Simulation summary

Q: What does r2SCAN+D3(BJ) give for triclinic C9H5N (space group P-1)?
A: The hole eff. mass (directional harmonic avg.) is 3.178 m0.

Task: estimate the r2SCAN meta-GGA result for trigonal Al2TaTi3N2 (space group P-3m1) (ordering with P-3m1 symmetry, 17% of pairs unlike).
Answer: average DOS within approximately ±0.4 eV of the Fermi level 0.400 states/eV per atom and relative energy vs. P3m1 ordering -0.271 meV atom⁻¹